Calculated properties

crystal & case & theory & remark & barrier for the same area of wall without the defect [eV] \\
\hline
substitutional Al on the Hf site with a paired O vacancy at the 180° domain boundary on the (100) plane in polar Pca2₁ HfO$_2$ & wall without tetragonal-mode reversal or polar-layer shift, moving with O kept inside its metal tetrahedron, one q = +1 complex per 51 Å² of wall, located at (0, 0, 0) and (0.25, -0.25, 0.25) in the non-polar parent cell, 3-fold O site & PBEsol on r2SCAN+rVV10 geometries & not checked against measurements; depends on the cell's width & 0.321 \\
N in place of O at the 180° domain wall on (010) in polar orthorhombic (Pca21) HfO2 & with the tetragonal pattern reversed and the polar layers in register, which is locally Pbca, charge -1, defect at (0.25, 0.75, 0.25) of the non-polar parent's cell, 3-fold O site, one defect per 53 Å² of wall, wall moving with oxygen crossing the cation plane & r2SCAN+rVV10 & not checked against measurements & 0.826 \\
substitutional La on the Hf site with a paired O vacancy at the 180° domain boundary on the (010) plane in polar Pca2₁ HfO$_2$ & with tetragonal displacements inverted across the wall and no slip of the polar layers, giving local Pbca order, defect associate of charge +1 occupying (0, 0, 0) and (-0.25, -0.25, -0.25) in reduced coordinates of the nonpolar parent, 3-fold oxygen site, 53 Å² of wall per associate, wall motion taking oxygen across the cation plane & PBEsol on r2SCAN+rVV10 geometries & not checked against measurements & 0.806 \\
interstitial O at the 180° domain wall on (010) in polar orthorhombic (Pca21) Hf0.5Zr0.5O2 & opposite sign of tetragonal distortion in the two domains, no polar-layer offset, local Pbca structure, cations layered along [001], defect of charge -2 at fractional coordinates (0.5, 0, 1) of the paraelectric parent, wall area 53 Å² per defect, oxygen crosses the cation plane as the wall moves & LDA on r2SCAN+rVV10 geometries & not checked against measurements & 0.766 \\
a proton bound to O at the 180° domain wall on (100) in polar orthorhombic (Pca21) HfO2 & with the tetragonal pattern kept and the polar layers in register, charge +1, defect at (0.25, 0.75, 0.25) of the non-polar parent's cell, 3-fold O site, one defect per 51 Å² of wall, wall moving with oxygen staying in its cation tetrahedron & r2SCAN+rVV10 & not checked against measurements; depends on the cell's width & 0.308 \\
La(Zr) substitutional point defect at the 180° domain wall with (100) wall plane in FE orthorhombic Pca2_1 ZrO$_2$ & tetragonal order parameter of equal sign on both sides, polar layers in registry, charge q = -1, defect at (0, 0, 0) referred to the nonpolar parent cell, 51 Å² of wall per defect, wall moves by O shifting within its tetrahedral cation cage & r2SCAN+rVV10 & not checked against measurements; depends on the cell's width & 0.171 \\
substitutional Y on the Zr site with a paired O vacancy at the 180° domain boundary on the (010) plane in polar Pca2₁ ZrO$_2$ & wall without tetragonal-mode reversal or polar-layer shift, moving with O kept inside its metal tetrahedron, one q = +1 complex per 54 Å² of wall, located at (0, 0, 0) and (-0.25, -0.25, -0.25) in the non-polar parent cell, 3-fold O site & HSE06 on r2SCAN+rVV10 geometries & not checked against measurements & 0.041 \\
Y in place of Al paired with O in place of N at the 180° domain wall on (11-20) in wurtzite AlN & the armchair inversion boundary, charge +1, defect at (0.333, 0.667, 0) and (-0.333, 0.333, 0) of the non-polar parent's cell, one defect per 107 Å² of wall, wall moving held flat & r2SCAN on r2SCAN+rVV10 geometries & not checked against measurements & 2.048 \\
Sr(Zr) substitutional point defect at the 180° domain wall with (010) wall plane in FE orthorhombic Pca2_1 ZrO$_2$ & defect at (0, 0, 0) of the nonpolar prototype cell, charge state -2, one per 54 Å² of a Pbca-type wall that reverses the tetragonal pattern, keeps polar-layer registry and moves with O crossing the cation plane & HSE06 on r2SCAN+rVV10 geometries & not checked against measurements & 0.768 \\
Si(Hf) substitutional point defect at the 180° domain wall with (100) wall plane in FE orthorhombic Pca2_1 Hf$_{0.5}$Zr$_{0.5}$O$_2$ & with the tetragonal pattern reversed and the polar layers in register, cations ordered in planes that alternate along c, charge 0, defect at (0, 0, 0) of the non-polar parent's cell, one defect per 51 Å² of wall, wall moving with oxygen crossing the cation plane & r2SCAN+rVV10 & not checked against measurements & 0.112 \\
Zr replacing Al at the 180° (10-10) DW in wurtzite-phase AlN & zigzag inversion domain boundary (IDB*), charge state q = +1, one defect per 185 Å² of wall, planar wall motion & LDA on r2SCAN+rVV10 geometries & not checked against measurements & 5.791 \\
substitutional Y on the Hf site with a paired O vacancy at the 180° domain boundary on the (010) plane in polar Pca2₁ Hf$_{0.5}$Zr$_{0.5}$O$_2$ & one defect pair of net charge +1 per 53 Å² of wall, located at (0, 0, 0) and (-0.25, -0.25, 0.25) of the non-polar parent cell, 3-coordinate oxygen site, cation species alternating plane by plane along c, tetragonal pattern conserved, polar layers in registry, oxygen remaining in its tetrahedral cation cage during wall motion & LDA on r2SCAN+rVV10 geometries & not checked against measurements & 0.080 \\